Simulation summary

Q: What does r²SCAN give for hexagonal Hg2 Yb1 (10-11) in P6/mmm?
A: The surface energy per unit area is 0.7 J m⁻².

Q: What does r2SCAN+rVV10 give for Mg4Ni in I4/m?
A: The intermediate-to-maximum principal plasma frequency ratio is 1, the planar-surface αs is 28 %, the daylight transmittance at a film thickness of 10 nm is 14 %, the plasmonic quality factor −ε1/ε2 at 633 nm is 0.29, the power reflection coefficient at 633 nm is 67 % and the polarised reflectance contrast ΔR at 633 nm is 4 points.

Task: estimate the r2SCAN+rVV10 result for Rb2NaNbS4 in Fddd.
Answer: enthalpy of formation -1.4 eV per atom

Task: estimate the r2SCAN+rVV10 result for orthorhombic Cr1 S3 Sm1 (100) in Pnma.
Answer: surface energy per unit area 0.9 J m⁻²